{"compound": "orthorhombic WRu2Ir", "space_group": "Cmcm", "method": "r2SCAN", "volume [Å³ per atom]": 14.2}
{"compound": "orthorhombic WCrNi2P4", "space_group": "Pmmn", "method": "r2SCAN", "volume [Å³ per atom]": 13.1}
{"compound": "monoclinic BiSbO3", "space_group": "P2_1", "method": "r2SCAN", "volume [Å³ per atom]": 17.6}
{"compound": "tetragonal ordered Ge0.25Si0.75C", "space_group": "I-42m", "method": "r2SCAN+rVV10", "volume [Å³ per atom]": 10.7}
{"compound": "cubic Zn3Sb2O3F6", "space_group": "I-43m", "method": "HSE06", "volume [Å³ per atom]": 20.5}
{"compound": "monoclinic SrVSi2O6", "space_group": "C2/c", "method": "r2SCAN+U", "volume [Å³ per atom]": 11.8}
{"compound": "rock-salt lanthanum monoxide", "method": "r2SCAN", "volume [Å³ per atom]": 17.1}
{"compound": "tetragonal CsRh4Pd4Zn2As4", "space_group": "P4/mmm", "method": "r2SCAN+rVV10", "volume [Å³ per atom]": 17.9}
{"compound": "CdVO3Cl", "space_group": "Pnma", "method": "r2SCAN+rVV10", "volume [Å³ per atom]": 14.8}
{"compound": "hexagonal Re2B3", "space_group": "P6_3/mmc", "method": "r2SCAN", "volume [Å³ per atom]": 9.7}
{"compound": "monoclinic Ba24RhN7F24", "space_group": "Cm", "method": "r2SCANh", "volume [Å³ per atom]": 23.1}
{"compound": "monoclinic Zr11C8", "space_group": "P2/m", "method": "r2SCAN", "volume [Å³ per atom]": 16.4}